DFT results

| crystal | symmetry | theory | remark | ΔH_f [eV atom⁻¹] |
|---|---|---|---|---|
| ZrPd4Pt4 | Cm | LDA | doubtful: it includes the strain energy of another functional's geometry | -0.5 |
| TaNiCoCu3 | R3m | PBEsol | - | 0.0 |
| SnPb4Se2Te3 | No. 160 | LDA | doubtful: it includes the strain energy of another functional's geometry | -0.4 |
| Ca-Ni-Pt-Ga compound Ca4Ni3PtGa2 | No. 8 | PET-OMat-S (machine-learned potential) | - | -0.5 |
| Ni-Ga-Al-Tl compound Ni6Ga4AlTl | No. 139 | BLYP | doubtful: it includes the strain energy of another functional's geometry | -0.1 |
| Pd5ZnAs | P4/mmm | PBEsol | - | -0.4 |
| In-Sn-Bi compound InSnBi | No. 216 | LDA | - | 0.1 |
| Lu2Si2O7 | No. 14 | r2SCAN | - | -3.5 |